4H-SiC, F_C-Oᵢ associate, energetically preferred configuration in each charge state / DD-r²SCAN (remark: not checked against measurements) / lowest principal value of the elastic dipole tensor for q = +1, EF = E_VBM (positive = expansive) 6.1 eV / median eigenvalue of Pij for q = +1 and EF = Ev (positive = lattice expansion) 9.8 eV / largest principal value of the elastic dipole tensor in charge state +1 with the Fermi level at the VBM (positive for lattice expansion) 25.4 eV
monoclinic HfO2 [P21/c], Pd on Hf's site, in its lowest form at each charge / DFT-HSE06 (remark: not checked against measurements) / algebraically smallest eigenvalue of Pij, the elastic dipole tensor, in the 0 charge state (positive if the crystal expands) -11.3 eV / intermediate eigenvalue of the elastic dipole tensor in charge state 0 (positive for lattice expansion) -2.3 eV / maximum eigenvalue of the elastic dipole tensor Pij for q = 0 (positive = expansive) 3.7 eV